| Compound | Symmetry | Case | Functional | Remark | Energy of defect formation with the Fermi level at the gap centre [eV] | Defect charge state q (E_F at midgap) [e] | Defect formation energy of the +1 charge state for E_F at the valence band edge [eV] | Defect formation energy of the 0 charge state for E_F at the valence band edge [eV] |
|---|---|---|---|---|---|---|---|---|
| ordered Sc0.125Al0.875N | Cm, monoclinic | Er_Sc center, ordered alloy, elemental reference states for all atomic chemical potentials | HSE06 | a hybrid suits this metal reservoir poorly; the guest's 4f shell is frozen; not checked against measurements | 1.48 | 0.00 | 1.04 | 1.48 |